LaCo2SiN [Cmcm] was studied in DFT (PBEsol), where its volume equals 13.5 Å^3/atom.
BeZn2Te3 (11-20) [P3m1] (8.4-Å-thick slab) was studied in DFT (PBEsol), where its electron affinity (EA) equals 3.36 eV.
Within DFT (PBEsol), Y3Cu2Al (110) [P4/mmm] (9.7-Å-thick slab) is found to have a surface energy per unit area of 1.21 J/m2.
A neutral vacant Sb site (Va_Sb) in AlSbSe4 [C2/m] (36-atom host supercell) was studied in r²SCAN+D3(BJ), where its density of states within about 0.4 eV of the Fermi energy equals 0.194 states/eV per atom.
Within SCAN, TlCdSbCl6 (11-20) [P312] (3.4-Å-thick slab) is found to have a valence band maximum below the vacuum level of 6.92 eV.
Within vdW-DF-C09, Zr5TiBSb2 [Amm2] is found to have a density of states within about 0.4 eV of the Fermi energy of 0.532 states/eV per atom.
Within r²SCAN+SOC, the neutral B interstitial (B_i) in CaPd2Zn2 [I4/mmm] (vs. pure elements, 30 atoms/cell) (remark: doubtful: it includes the strain energy of another functional's geometry) is found to have a defect formation enthalpy ΔHf of 1.07 eV.
Within HSE06 hybrid DFT, an Ag-for-Ca substitution (Ag_Ca) in Cs2Ca2PAs [P4mm] (1 out of 8) (remark: doubtful: it includes the strain energy of another functional's geometry) is found to have an energy of substitution of 2.86 eV.